DFT results

We ran CCSD(T)//ωB97X-D3(BJ) on the gas-phase electron-impact dissociative ionization e + WO<sub>2</sub>F → WOF⁺ + O + 2e (remark: not checked against measurements; some of this molecule's thresholds have a large triples correction) and found that its thermochemical threshold at 0 K is 15.94 eV. We ran r2SCAN-D4//ωB97X-D3(BJ) on the gas-phase dissociative electron attachment e⁻ + TaEtCl → TaCl + C2H5⁻ (remark: not checked against measurements; a ground state's spin is unsure) and found that its thermochemical threshold at 0 K is 3.78 eV.